1. V_O with NH added, near the amorphous Al2O3/amorphous InGa3Zn2O8 interface, distance from interface 1 into the amorphous InGa3Zn2O8: 0.3 Å: HISS (remark: one site in one model; not checked against measurements) binding energy (positive if bound) relative to a free NH radical (charge 0 before and after) 4.44 eV, binding energy (positive if bound) relative to a free NH radical (Fermi level at the CBM of amorphous InGa3Zn2O8) 4.44 eV